Computed values

[the study of a defect (r2SCAN+rVV10, against HSE06's band edges)] Ga4SnSb2Te (space group I-42m), interstitial Na: energy of formation of the defect with the Fermi energy at the gap centre, in the growth limit that favours it = 1.24 eV, formation energy of the interstitial with the Fermi level at midgap, referenced to the pure element = -0.12 eV
[the study of doping limits (r2SCAN, against HSE06's band edges)] AgZnGaS3 (space group Cm): n-type pinning energy below the CBM = 0.533 eV, lowest Fermi level attainable by p-type doping, referenced to the VBM = 0.07 eV